Computed values

Task: estimate the r²SCAN+rVV10 result for BaW3N6 [P6_3/mcm].
Answer: formation energy -0.47 eV/atom

Task: estimate the r²SCAN+rVV10 result for Sr2GaS3 [C2/m].
Answer: shear modulus 25 GPa and Young modulus 63 GPa

Q: What does r²SCAN give for a neutral O vacancy (V_{O}) in Pb5Ru8O26 [R-3m]?
A: The net magnetic moment of the vacancy supercell relative to the pristine supercell is 1.1 μB.

Q: What does HSEsol give for Ca3Al2O5F2 [I4/mmm]?
A: The calculated electronic band gap is 5.48 eV.

Q: What does r²SCAN give for Nb14BeAl6C7 [P6_3/m]?
A: The V/N is 14.4 Å^3/atom.

Q: What does RPBE give for a (111)-oriented NiRh3 surface [Pm-3m]?
A: The RPBE adsorption energy of N is -0.23 eV, the RPBE adsorption energy of O is 0.42 eV and the RPBE adsorption energy difference E_ads(N) − E_ads(O) is -0.65 eV.

Q: What does r²SCAN give for Sr3TaO6 [P21/c]?
A: The compression modulus is 106 GPa.

Q: What does HSE give for K2MgSnSe4 [I-42m]?
A: The calculated direct gap E_g^dir is 2.99 eV.

Task: estimate the r²SCAN+rVV10 result for Cs12Br13 [P2/m].
Answer: V/N 41.0 Å^3/atom

Task: estimate the r²SCAN result for a (100)-oriented BeGaB3O7 surface [C222_1].
Answer: surface formation energy 1.22 J/m^2

Task: estimate the the study of a defect (r²SCAN+rVV10, against HSE06's band edges, with one trapped carrier's self-interaction removed) result for interstitial H (H_{i}) in WMoS4 [P-6m2].
Answer: E_f(defect) at E_F = (E_V + E_C)/2 for the most favorable chemical potentials 2.09 eV

Q: What does r²SCAN give for Ba3Co(CN)3 [P6_3/m]?
A: The compression modulus is 56 GPa.

Q: What does r²SCAN give for a (110)-oriented ZrPtSn surface [F-43m]?
A: The surface formation energy is 1.92 J/m^2.

Task: estimate the r²SCAN+U+rVV10 result for rubidium hexafluorotitanate [P-3m1].
Answer: formation energy -3.53 eV/atom

Task: estimate the r²SCAN result for the (331) surface of 3C-SiC [F-43m] (remark: may be polar).
Answer: surface formation energy 3.74 J/m^2
When SiC (phase not stated) is measured, the mean surface energy is 2.8 J/m² (ceramic).

Task: estimate the HSE result for Sr3Lu2Si3O12 [Ia-3d].
Answer: calculated electronic band gap 5.20 eV